BaPb2SrO4 in P4/mmm, tetragonal / WC (remark: doubtful: it includes the strain energy of another functional's geometry) / formation energy referenced to the Pm-3m phases of Ba3SrO4 and Pb3SrO4 -16.36 meV per atom
Ba2PbSrO4 in P4/mmm, tetragonal / LDA (remark: doubtful: the cell and its end members may not have kept one structure) / formation energy referenced to the Pm-3m phases of Ba3SrO4 and Pb3SrO4 -18.05 meV per atom